{"compound": "monoclinic bismuth ruthenium oxide (BiRu₂O₅)", "space_group": "P2₁/c", "method": "r2SCAN+rVV10", "volume [Å3/atom]": 11.3}
{"compound": "orthorhombic chromium tin carbide (Cr₃SnC)", "space_group": "Cmcm", "method": "r2SCAN", "volume [Å3/atom]": 13.9}